| compound | symmetry | functional | mass density [g/cm³] | ⟨dNN⟩ [Å] | unit-cell edge length a [Å] | lattice constant b [Å] | c-axis length [Å] | β (conventional cell) [degrees] | lab value |
|---|---|---|---|---|---|---|---|---|---|
| Ag3PO4 | C2/c | DFT-PBE | 6.009 | 1.827 | 10.27 | 4.998 | 10.07 | 116.5 | Ag3PO4 (P-43n): density 6.37 g/cm³ |